HfZrGe2O8 (space group Pmmm), biaxially strained by +2% in the (001) plane, cell otherwise fixed by PET-OMAD-S+D3(BJ) (machine-learned potential) => E(ε) − E(0) 15.42 meV atom⁻¹, mean in-plane stress (negative in compression) 10.70 GPa
Co3Ag2Cu (space group P3m1), biaxially strained by -1.6% in the (0001) plane by EAM (force field) => E(ε) − E(0) 5.549 meV atom⁻¹, mean in-plane stress (negative in compression) -4.251 GPa